Calculated properties

Q: What does PET-OMat-S (machine-learned potential) give for Ni2CuGa in P4/mmm?
A: The second-order elastic constant C44 is 105.2 GPa, the Poisson's ratio (Hill) is 0.309, the longitudinal wave velocity of the polycrystalline aggregate is 5.438 km s⁻¹, the transverse wave speed c_T in a polycrystalline solid is 2.857 km s⁻¹ and the elastic-constant Debye temperature T_D is 419.0 K.